{"compound": "gas-phase reaction Rh(acnac)3 + H2 → RhH(acnac)2 + Hacnac", "system": "acnac: 4-methylamino-3-penten-2-onato", "method": "transition-state theory on ωB97M(2)//PBE0-D3(BJ)", "remark": "not checked against measurements; oxidative addition wasn't searched", "log10 of the pseudo-first-order rate coefficient (s⁻¹) at 200 °C under 100 Pa of the co-reactant": -16.5, "log10 of the pseudo-first-order rate coefficient (s⁻¹) at 300 °C under 100 Pa of the co-reactant": -12.7, "log10 of the pseudo-first-order rate coefficient (s⁻¹) at 400 °C under 100 Pa of the co-reactant": -10.1}